solid C7H21B3ClN5 (SMILES CN(C)B1N(C)B(Cl)N(C)B(N(C)C)N1C) (P21/c molecular crystal with 4 formula units in the primitive unit cell) was studied in r²SCAN+rVV10//rev-vdW-DF2 (remark: the same calculation in rev-vdW-DF2 missed its lab check on differences between like compounds), where its E_sub (no ZPE or thermal corrections) equals 119.3 kJ mol⁻¹ and its ΔH_sub(298 K) estimated as ΔE_static − 2RT equals 114.4 kJ mol⁻¹.
solid Fe(C5H4Br)(C5H5) (C5H4Br has SMILES Brc1ccc[cH-]1) (P21/c molecular crystal with 8 formula units in the primitive unit cell) was studied in r²SCAN+rVV10//rev-vdW-DF2 (remark: the same calculation in rev-vdW-DF2 missed its lab check on differences between like compounds), where its E_sub (no ZPE or thermal corrections) equals 91.7 kJ mol⁻¹ and its ΔH_sub(298 K) estimated as ΔE_static − 2RT equals 86.8 kJ mol⁻¹.
Within r²SCAN+rVV10//rev-vdW-DF2, the sublimation Mg2(hmds)2(C7H12N3)2(s) → Mg2(hmds)2(C7H12N3)2(g) (C7H12N3 has SMILES C1CN=C2[N-]CCCN2C1) (molecular crystal, space group Pbca, 4 formula units per primitive cell, an ordered model of a disordered crystal) (remark: the same calculation in rev-vdW-DF2 missed its lab check on differences between like compounds) is found to have an E_sub (no ZPE or thermal corrections) of 202.0 kJ mol⁻¹ and a ΔH_sub(298 K) estimated as ΔE_static − 2RT of 197.1 kJ mol⁻¹.
Within rev-vdW-DF2, solid Fe2(C4H8S2)(CO)6 (C4H8S2 has SMILES CCC([S-])C[S-]) (crystalline molecular solid, P-1, 4 formula units per primitive unit cell, crystallographic disorder removed in the model) (remark: this method missed its lab check on differences between like compounds; this functional's sublimation energies depend on the pseudopotentials) is found to have an E_sub (no ZPE or thermal corrections) of 102.1 kJ mol⁻¹, a ΔH_sub(298 K) estimated as ΔE_static − 2RT of 97.1 kJ mol⁻¹, a rigid-molecule static sublimation energy (in-crystal molecular geometry) of 107.2 kJ mol⁻¹ and an energy change on relaxing an isolated molecule from its crystal geometry of -5.1 kJ mol⁻¹.
Within rev-vdW-DF2, solid Ti(C18H15As)2Cl4 (C18H15As has SMILES c1ccc([As](c2ccccc2)c2ccccc2)cc1) (molecular crystal in P-1, 1 formula unit in the primitive cell, disorder replaced by one ordered configuration) (remark: this method missed its lab check on differences between like compounds; this functional's sublimation energies depend on the pseudopotentials) is found to have an E_sub (no ZPE or thermal corrections) of 250.3 kJ mol⁻¹, a molar sublimation enthalpy Δ_subH_m(298 K) of 246.5 kJ mol⁻¹, a rigid-molecule static sublimation energy (in-crystal molecular geometry) of 256.3 kJ mol⁻¹ and an energy change on relaxing an isolated molecule from its crystal geometry of -6.0 kJ mol⁻¹.
Within PBE0-D4//rev-vdW-DF2, solid Dy(hfac)3(C4H6N2)2 (C4H6N2 has SMILES Cn1ccnc1) (crystalline molecular solid, C2/c, 2 formula units per primitive unit cell, crystallographic disorder removed in the model) (remark: the same calculation in rev-vdW-DF2 missed its lab check on differences between like compounds; the volume may be wrong, to judge by measurements) is found to have an E_sub (no ZPE or thermal corrections) of 147.3 kJ mol⁻¹, a molar sublimation enthalpy Δ_subH_m(298 K) of 140.4 kJ mol⁻¹ and a D4 London dispersion contribution to the sublimation energy (no vibrations) of 150.6 kJ mol⁻¹.
Within rev-vdW-DF2, solid Rh(C9H15O2)3 (C9H15O2 has SMILES CCCCC(C(C)=O)=C(C)[O-]) (molecular crystal, sp. gr. P-1, Z(primitive) = 2, assumed isotypic with the Co analogue) (remark: this method missed its lab check on differences between like compounds; this functional's sublimation energies depend on the pseudopotentials) is found to have an E_sub (no ZPE or thermal corrections) of 205.6 kJ mol⁻¹, a ΔH_sub(298 K) estimated as ΔE_static − 2RT of 200.6 kJ mol⁻¹, a rigid-molecule static sublimation energy (in-crystal molecular geometry) of 221.0 kJ mol⁻¹ and an energy change on relaxing an isolated molecule from its crystal geometry of -15.4 kJ mol⁻¹.
Within PBE0-D4//rev-vdW-DF2, solid Fe(C8H18N)2 (C8H18N has SMILES CC(C)(C)[N-]C(C)(C)C) (molecular lattice, space group P212121, primitive-cell Z = 4) (remark: the same calculation in rev-vdW-DF2 missed its lab check on differences between like compounds) is found to have an E_sub (no ZPE or thermal corrections) of 94.6 kJ mol⁻¹ and a ΔH_sub(298 K) estimated as ΔE_static − 2RT of 89.6 kJ mol⁻¹.
Within PBE0-D4//rev-vdW-DF2, crystalline Fe(C6H4NS)(C5H5) (molecular solid, space group: Pnma, formula units per primitive cell: 4) (remark: the same calculation in rev-vdW-DF2 missed its lab check on differences between like compounds) is found to have an E_sub (no ZPE or thermal corrections) of 101.3 kJ mol⁻¹, a molar sublimation enthalpy Δ_subH_m(298 K) of 95.8 kJ mol⁻¹ and a D4 London dispersion contribution to the sublimation energy (no vibrations) of 93.9 kJ mol⁻¹.
solid In(C9H16NO2)3 (C9H16NO2 has SMILES CCOCCN=C(C)C=C(C)[O-]) (molecular crystal, space group P21/c, 4 formula units per primitive cell, hypothetical packing copied from the Ga analogue) was studied in r²SCAN-D4//rev-vdW-DF2 (remark: the same calculation in rev-vdW-DF2 missed its lab check on differences between like compounds), where its E_sub (no ZPE or thermal corrections) equals 153.9 kJ mol⁻¹, its ΔH_sub(298 K) estimated as ΔE_static − 2RT equals 149.0 kJ mol⁻¹ and its D4 London dispersion contribution to the sublimation energy (no vibrations) equals 104.5 kJ mol⁻¹.
Within r²SCAN-D4//rev-vdW-DF2, solid Ta(C2H6NO)(NMe2)4 (C2H6NO has SMILES CN(C)[O-]) (molecular crystal, space group Pca21, 8 formula units per primitive cell) (remark: the same calculation in rev-vdW-DF2 missed its lab check on differences between like compounds) is found to have an E_sub (no ZPE or thermal corrections) of 91.5 kJ mol⁻¹, a ΔH_sub(298 K) estimated as ΔE_static − 2RT of 86.6 kJ mol⁻¹ and a D4 London dispersion contribution to the sublimation energy (no vibrations) of 59.4 kJ mol⁻¹.
solid Er(bipy)(C8H4F3O3)3 (C8H4F3O3 has SMILES O=C(C=C([O-])C(F)(F)F)c1ccco1) (crystalline molecular solid, P21/c, 4 formula units per primitive unit cell, crystallographic disorder removed in the model) was studied in r²SCAN+rVV10//rev-vdW-DF2 (remark: the same calculation in rev-vdW-DF2 missed its lab check on differences between like compounds), where its E_sub (no ZPE or thermal corrections) equals 267.9 kJ mol⁻¹ and its ΔH_sub(298 K) estimated as ΔE_static − 2RT equals 263.0 kJ mol⁻¹.
Within r²SCAN+rVV10//rev-vdW-DF2, solid Gd(C5Me5)2(C6H8N) (C6H8N has SMILES Cc1ccc(C)[n-]1) (molecular crystal, sp. gr. P21/c, Z(primitive) = 4, assumed isotypic with the Y analogue) (remark: the same calculation in rev-vdW-DF2 missed its lab check on differences between like compounds) is found to have an E_sub (no ZPE or thermal corrections) of 157.5 kJ mol⁻¹ and a ΔH_sub(298 K) estimated as ΔE_static − 2RT of 152.5 kJ mol⁻¹.
Within rev-vdW-DF2, solid Fe(C11H16BO2)(C5H5) (C11H16BO2 has SMILES CC1(C)OB([c-]2cccc2)OC1(C)C) (P21/c molecular crystal with 4 formula units in the primitive unit cell) (remark: this method missed its lab check on differences between like compounds; this functional's sublimation energies depend on the pseudopotentials) is found to have an E_sub (no ZPE or thermal corrections) of 122.4 kJ mol⁻¹, a ΔH_sub(298 K) estimated as ΔE_static − 2RT of 117.4 kJ mol⁻¹, a rigid-molecule static sublimation energy (in-crystal molecular geometry) of 126.6 kJ mol⁻¹ and an energy change on relaxing an isolated molecule from its crystal geometry of -4.3 kJ mol⁻¹.
Within r²SCAN+rVV10//rev-vdW-DF2, solid Lu(C5Me5)2(allyl) (I-4 molecular crystal with 4 formula units in the primitive unit cell) (remark: the same calculation in rev-vdW-DF2 missed its lab check on differences between like compounds) is found to have an E_sub (no ZPE or thermal corrections) of 134.9 kJ mol⁻¹ and a ΔH_sub(298 K) estimated as ΔE_static − 2RT of 129.9 kJ mol⁻¹.
solid Er(C14H26NO2)3 (C14H26NO2 has SMILES COCCN=C(C=C([O-])C(C)(C)C)C(C)(C)C) (P21/c molecular crystal with 4 formula units in the primitive unit cell) was studied in rev-vdW-DF2 (remark: this method missed its lab check on differences between like compounds; this functional's sublimation energies depend on the pseudopotentials), where its E_sub (no ZPE or thermal corrections) equals 190.4 kJ mol⁻¹, its ΔH_sub(298 K) estimated as ΔE_static − 2RT equals 185.4 kJ mol⁻¹, its rigid-molecule static sublimation energy (in-crystal molecular geometry) equals 200.8 kJ mol⁻¹ and its energy change on relaxing an isolated molecule from its crystal geometry equals -10.4 kJ mol⁻¹.
the sublimation 1/4 Tl4(OtBu)4(s) → TlC4H9O(g) (P-43n molecular crystal with 8 formula units in the primitive unit cell) was studied in PBE0-D4//rev-vdW-DF2 (remark: the same calculation in rev-vdW-DF2 missed its lab check on differences between like compounds), where its E_sub (no ZPE or thermal corrections) equals 141.2 kJ mol⁻¹ and its ΔH_sub(298 K) estimated as ΔE_static − 2RT equals 136.2 kJ mol⁻¹.
solid Mn(C5H5)(C3H4)(CO)2 (C3H4 has SMILES C=C=C) (molecular crystal, space group P21/c, 8 formula units per primitive cell) was studied in r²SCAN+rVV10//rev-vdW-DF2 (remark: the same calculation in rev-vdW-DF2 missed its lab check on differences between like compounds), where its E_sub (no ZPE or thermal corrections) equals 95.6 kJ mol⁻¹ and its ΔH_sub(298 K) estimated as ΔE_static − 2RT equals 90.6 kJ mol⁻¹.
solid C6H12BNO3 (SMILES C1C[N+]23CCO[B-]2(O1)OCC3) (molecular crystal, space group Pca21, 4 formula units per primitive cell) was studied in r²SCAN-D4//rev-vdW-DF2 (remark: the same calculation in rev-vdW-DF2 missed its lab check on differences between like compounds; the molecule's bonding changes as it leaves the crystal), where its E_sub (no ZPE or thermal corrections) equals 117.3 kJ mol⁻¹, its molar sublimation enthalpy Δ_subH_m(298 K) equals 110.3 kJ mol⁻¹ and its D4 London dispersion contribution to the sublimation energy (no vibrations) equals 45.9 kJ mol⁻¹.
solid V(C11H16N)2 (C11H16N has SMILES CN1CCC(c2ccc[cH-]2)CC1) (P-1 molecular crystal with 2 formula units in the primitive unit cell) was studied in PBE0-D4//rev-vdW-DF2 (remark: the same calculation in rev-vdW-DF2 missed its lab check on differences between like compounds), where its E_sub (no ZPE or thermal corrections) equals 130.0 kJ mol⁻¹, its ΔH_sub(298 K) estimated as ΔE_static − 2RT equals 125.0 kJ mol⁻¹ and its D4 London dispersion contribution to the sublimation energy (no vibrations) equals 145.2 kJ mol⁻¹.
crystalline W(tBuC5H4)2Cl2 (molecular crystal, space group P21, hypothetical packing copied from the Mo analogue) was studied in r²SCAN-D4//rev-vdW-DF2 (remark: the same calculation in rev-vdW-DF2 missed its lab check on differences between like compounds), where its E_sub (no ZPE or thermal corrections) equals 130.4 kJ mol⁻¹, its molar sublimation enthalpy Δ_subH_m(298 K) equals 125.3 kJ mol⁻¹ and its D4 London dispersion contribution to the sublimation energy (no vibrations) equals 76.3 kJ mol⁻¹.
Within r²SCAN-D4//rev-vdW-DF2, the sublimation Li2(C11H25N2Si)2(s) → Li2(C11H25N2Si)2(g) (C11H25N2Si has SMILES CC(C)[N-][Si](C)(C)CN1CCCCC1) (C2/c molecular crystal with 2 formula units in the primitive unit cell) (remark: the same calculation in rev-vdW-DF2 missed its lab check on differences between like compounds) is found to have an E_sub (no ZPE or thermal corrections) of 138.6 kJ mol⁻¹, a ΔH_sub(298 K) estimated as ΔE_static − 2RT of 133.7 kJ mol⁻¹ and a D4 London dispersion contribution to the sublimation energy (no vibrations) of 97.8 kJ mol⁻¹.
Within r²SCAN+rVV10//rev-vdW-DF2, the sublimation Cu4(C6H14PSe2)4(s) → Cu4(C6H14PSe2)4(g) (C6H14PSe2 has SMILES CC(C)P(=[Se])([Se-])C(C)C) (P21/c molecular crystal with 4 formula units in the primitive unit cell) (remark: the same calculation in rev-vdW-DF2 missed its lab check on differences between like compounds) is found to have an E_sub (no ZPE or thermal corrections) of 230.5 kJ mol⁻¹ and a ΔH_sub(298 K) estimated as ΔE_static − 2RT of 225.6 kJ mol⁻¹.
the sublimation Ti2(iPr-amd)2Cl6(s) → Ti2(iPr-amd)2Cl6(g) (molecular crystal, space group P21/c, 2 formula units per primitive cell) was studied in rev-vdW-DF2 (remark: this method missed its lab check on differences between like compounds; this functional's sublimation energies depend on the pseudopotentials), where its E_sub (no ZPE or thermal corrections) equals 190.4 kJ mol⁻¹, its molar sublimation enthalpy Δ_subH_m(298 K) equals 187.4 kJ mol⁻¹, its rigid-molecule static sublimation energy (in-crystal molecular geometry) equals 199.9 kJ mol⁻¹ and its energy change on relaxing an isolated molecule from its crystal geometry equals -9.4 kJ mol⁻¹.
Within PBE0-D4//rev-vdW-DF2, solid Fe(C11H5F6N3)(hfac)2 (C11H5F6N3 has SMILES FC(F)(F)c1cc(C(F)(F)F)nc(-c2ccccn2)n1) (P21/c molecular crystal with 4 formula units in the primitive unit cell) (remark: the same calculation in rev-vdW-DF2 missed its lab check on differences between like compounds) is found to have an E_sub (no ZPE or thermal corrections) of 151.0 kJ mol⁻¹, a ΔH_sub(298 K) estimated as ΔE_static − 2RT of 146.0 kJ mol⁻¹ and a D4 London dispersion contribution to the sublimation energy (no vibrations) of 156.1 kJ mol⁻¹.
Within PBE0-D4//rev-vdW-DF2, the sublimation Ca2(iPr-guan)4(s) → Ca2(iPr-guan)4(g) (molecular crystal, sp. gr. P-1, Z(primitive) = 2, assumed isotypic with the Sr analogue) (remark: the same calculation in rev-vdW-DF2 missed its lab check on differences between like compounds) is found to have an E_sub (no ZPE or thermal corrections) of 150.4 kJ mol⁻¹, a ΔH_sub(298 K) estimated as ΔE_static − 2RT of 145.5 kJ mol⁻¹ and a D4 London dispersion contribution to the sublimation energy (no vibrations) of 189.7 kJ mol⁻¹.
solid Eu(diglyme)(hfac)3 (molecular crystal, space group P21/c, 4 formula units per primitive cell, an ordered model of a disordered crystal) was studied in r²SCAN+rVV10//rev-vdW-DF2 (remark: the same calculation in rev-vdW-DF2 missed its lab check on differences between like compounds), where its E_sub (no ZPE or thermal corrections) equals 184.4 kJ mol⁻¹ and its ΔH_sub(298 K) estimated as ΔE_static − 2RT equals 179.4 kJ mol⁻¹.
Within r²SCAN+rVV10//rev-vdW-DF2, the sublimation Al3(C6H18PSi2)3H6(s) → Al3(C6H18PSi2)3H6(g) (C6H18PSi2 has SMILES C[Si](C)(C)[P-][Si](C)(C)C) (molecular crystal, space group P63) (remark: the same calculation in rev-vdW-DF2 missed its lab check on differences between like compounds) is found to have an E_sub (no ZPE or thermal corrections) of 162.5 kJ mol⁻¹ and a molar sublimation enthalpy Δ_subH_m(298 K) of 158.5 kJ mol⁻¹.
Within r²SCAN-D4//rev-vdW-DF2, solid Pd(C11H11N2)(hfac) (C11H11N2 has SMILES Cc1cc(C)c(-c2ccccn2)[n-]1) (crystalline molecular solid, P21/c, 4 formula units per primitive unit cell, crystallographic disorder removed in the model) (remark: the same calculation in rev-vdW-DF2 missed its lab check on differences between like compounds) is found to have an E_sub (no ZPE or thermal corrections) of 142.3 kJ mol⁻¹, a ΔH_sub(298 K) estimated as ΔE_static − 2RT of 137.3 kJ mol⁻¹ and a D4 London dispersion contribution to the sublimation energy (no vibrations) of 89.2 kJ mol⁻¹.
the sublimation Mg2(tBu)4(s) → Mg2(tBu)4(g) (P21/c molecular crystal with 4 formula units in the primitive unit cell) was studied in r²SCAN+rVV10//rev-vdW-DF2 (remark: the same calculation in rev-vdW-DF2 missed its lab check on differences between like compounds), where its E_sub (no ZPE or thermal corrections) equals 130.6 kJ mol⁻¹ and its ΔH_sub(298 K) estimated as ΔE_static − 2RT equals 125.6 kJ mol⁻¹.
Within r²SCAN-D4//rev-vdW-DF2, solid Cr(C12H15N)(CO)3 (C12H15N has SMILES C=CCN1CC(C)c2ccccc21) (molecular crystal, space group P21/c, 4 formula units per primitive cell) (remark: the same calculation in rev-vdW-DF2 missed its lab check on differences between like compounds; a free molecule wasn't fully relaxed) is found to have an E_sub (no ZPE or thermal corrections) of 119.3 kJ mol⁻¹, a ΔH_sub(298 K) estimated as ΔE_static − 2RT of 114.3 kJ mol⁻¹ and a D4 London dispersion contribution to the sublimation energy (no vibrations) of 65.4 kJ mol⁻¹.
solid Mo(iPr-amd)(C3H7N)Cl3 (C3H7N has SMILES CC(C)[N-2]) (molecular crystal, space group P21/c, 8 formula units per primitive cell, hypothetical packing copied from the W analogue, an ordered model of a disordered crystal) was studied in r²SCAN+rVV10//rev-vdW-DF2 (remark: the same calculation in rev-vdW-DF2 missed its lab check on differences between like compounds), where its E_sub (no ZPE or thermal corrections) equals 135.6 kJ mol⁻¹ and its ΔH_sub(298 K) estimated as ΔE_static − 2RT equals 130.6 kJ mol⁻¹.